Relaxed structures from a DFT study of the aqueous cleavage of the Si-N bond of Si(OSiH3)(NH2)2-NHSiH3 (a cluster model of silicon oxynitride) by water; 3 further explicit waters

They can include metastable forms and fragments. Learned potentials proposed many of the starting structures.

An intermediate (19 H, 3 N, 5 O and 3 Si atoms, singlet), relaxed in B3LYP-D4 in a continuum of water:
30
pbc="F F F"
N -1.505 0.895 0.146
Si 0.334 0.037 0.231
N 2.187 -0.697 0.402
O 0.873 1.44 0.964
Si 0.972 2.088 2.465
N -0.26 -1.215 1.28
Si -1.841 -1.717 1.768
O 0.374 -0.054 -1.369
O -1.635 -1.378 -2.515
O -0.136 2.139 -2.765
O 2.322 -0.98 -2.871
H -1.928 1.186 1.033
H -1.391 1.75 -0.406
H 2.278 -1.629 -0.014
H 2.84 -0.092 -0.104
H -0.374 2.178 3.086
H 1.842 1.259 3.339
H 1.55 3.447 2.347
H 0.05 1.303 -2.243
H -2.729 -1.98 0.602
H -2.53 -0.692 2.597
H -1.698 -2.961 2.56
H 1.576 -0.625 -2.296
H 2.537 -0.763 1.363
H -0.884 -0.889 -2.067
H -2.202 0.339 -0.359
H 0.452 -1.861 1.618
H -0.965 1.958 -3.231
H -2.17 -1.723 -1.785
H 2.061 -0.762 -3.777

An intermediate (19 H, 3 N, 5 O and 3 Si atoms, singlet), relaxed in B3LYP-D4 in a continuum of water:
30
pbc="F F F"
N -0.818 1.666 0.726
Si -0.519 0.19 -0.112
N 1.152 -0.238 -0.477
O -0.931 0.747 -1.677
Si -0.496 1.71 -2.908
N -1.707 -1.074 -0.118
Si -2.718 -1.452 -1.458
O 2.735 1.816 0.444
O 1.994 0.889 2.907
O -0.067 -0.526 1.86
O 0.662 -3.152 1.777
H -0.893 2.529 0.196
H -0.518 1.838 1.679
H 1.324 -0.433 -1.463
H 2.184 1.086 0.02
H -0.362 3.126 -2.468
H -1.532 1.641 -3.969
H 0.806 1.288 -3.493
H 0.262 -3.7 2.47
H -3.66 -0.367 -1.844
H -1.972 -1.838 -2.685
H -3.545 -2.625 -1.057
H 3.652 1.613 0.208
H 1.567 -0.993 0.067
H 1.698 1.622 3.466
H -1.841 -1.635 0.719
H 2.336 1.312 2.078
H 0.194 -1.481 1.875
H 0.679 -0.03 2.293
H 0.331 -3.53 0.947

An intermediate (19 H, 3 N, 5 O and 3 Si atoms, singlet), relaxed in B3LYP-D4 in a continuum of water:
30
pbc="F F F"
N -0.633 1.132 1
Si -0.624 -0.346 0.112
N 1.036 -0.87 -0.515
O -1.103 0.305 -1.381
Si -1.078 1.534 -2.448
N -1.803 -1.594 0.092
Si -2.949 -1.831 -1.185
O 3.079 0.445 0.526
O 2.204 -0.19 2.81
O 0.033 -1.159 1.864
O 1.704 2.688 0.169
H -0.612 1.117 2.017
H -1.288 1.843 0.681
H 1.087 -0.778 -1.534
H 1.896 -0.321 -0.106
H -1.413 2.823 -1.786
H -2.081 1.266 -3.508
H 0.263 1.661 -3.076
H 2.352 1.932 0.241
H -3.874 -0.685 -1.381
H -2.315 -2.132 -2.493
H -3.77 -3.009 -0.794
H 3.957 0.143 0.256
H 1.224 -1.857 -0.308
H 2.65 0.096 1.912
H -1.899 -2.213 0.894
H 2.055 0.628 3.309
H 0.146 -2.123 1.879
H 0.884 -0.763 2.288
H 0.872 2.256 0.465
